Calculated properties

| formula | symmetry | system | theory | remark | result |
|---|---|---|---|---|---|
| β-Si3N4(0001) with NH2 and NH coverages of 6.0 and 6.0 nm⁻² | - | band of the symmetric N-H stretch of NH2 bonded to Hf (3 modes per cell) at the reacting site after the step N-HfCl(NH2)2* + NH3 → N-Hf(NH2)3* + HCl (earlier: HfCl4 binds at N-H and loses Cl as HCl, then NH3 replaces the grafted group's Cl with NH2, releasing HCl (twice)), simulation cell of 1.5 nm² | r2SCAN+rVV10 | the product may have lower forms | mean length of the stretching bonds 1.014 Å; Cartesian force constant between the bond's two atoms (along the bond) 41.3 eV/Å² |
| molybdenum mononitride | Pnma | Au substituting for Mo, element-rich limits at μ_i = μ_i(pure element) or where a vacancy formation energy reaches zero, other compounds neglected | RPBE on r2SCAN geometries | not checked against measurements; the perfect host can distort, which makes this less sure | solution energy (Mo-rich, Au from bulk Au) 4.60 eV; solution energy (N-rich, Au from bulk Au) 4.16 eV |
| bare WC(0001), ending in W | - | ordered monolayer of the carboxylic acid C11H5F17O2 (R-COOH → RCOO* + ½ H2, R = 1H,1H,2H,2H-perfluorodecyl), 2.73 molecules per nm², 1 per cell | BEEF-vdW on rev-vdW-DF2 geometries | not checked against measurements | work function of the uncoated surface 5.09 eV |
| (dimethylamino)silane (DMAS) adsorbed on the bare InAs(110) surface | - | adsorbed as the whole molecule, 0.64 per square nanometre | r2SCAN+rVV10 | - | net Bader charge on the adsorbate 0.01 e; vacuum level shift on adsorption -0.56 eV |
| bare AlN(10-10) | - | O atom (bonded to C, and to Al of the surface; O-C 1.33 Å, O-surface Al 1.77 Å; one of 2 alike) of intact adsorbed Mo(CO)6, coverage 1.08 per nm² | r2SCAN on r2SCAN+rVV10 geometries | a bond of the surface opens | Bader charge of O (ground state) -1.38 e; Bader charge of O (with the core hole, counting its charge) -0.81 e; adsorbate's gain of Bader electrons with the core hole (which overstates the charge transfer) 0.29; range of the initial-state O 1s shifts over the like atoms (highest less lowest) 0.34 eV |
| the gas-phase protolysis MoO2I2 + (CH3)2NNH2 → MoO2(CH3N(CH3)NH)I + HI | - | - | PBE0-D3(BJ)//ωB97X-D3(BJ) | the same calculation in ωB97M-V missed its lab check on transition metals' reaction enthalpies | reaction enthalpy at 298 K -3.0 kJ/mol |
| amorphous SiOₓ with x = 1.75 (modelled as Si40O70) | - | reaction Si-Si + NH3 → Si-NH2 + H-Si of one molecule with one Si-Si bond, at one 2.32 Å bond picked as typical, with the attacked Si bonded to 3 O and 1 Si, and the leaving Si to 2 O and 2 Si at angles of 106°, 106° and 117° to the bond | r2SCAN+rVV10 | this method missed its lab check on reaction energies; the glass is a bond-switching model; other bonds change too | reaction energy (from the free gas and the empty glass, negative if favourable) 0.11 eV |
| a free-standing (001) film of 2 cation layers cut from monoclinic (P21/c) HfO2 | - | with 2 × (O replaced by 2 F) on each face per 26 Å² cell | HSE06 on r2SCAN+rVV10 geometries | not checked against measurements; the bare film is only metastable | energy change from the bare film (per O replaced by 2 F, taking up HF and giving off H2O, negative if favorable) -2.334 eV; change in ionisation energy from the bare film (from the bulk band edge, mean of both faces) 2.36 eV |